Q: What does MS-PBEl give for WFe3Ni4 (space group I4/mmm) (at 8 GPa)?
A: The magnetization M is 1.03 μB/atom.

Q: What does HSE give for Pb5ZnSTe5 (space group P3m1) (on the lattice of Hg5ZnSTe5)?
A: The calculated bandgap is 0.28 eV.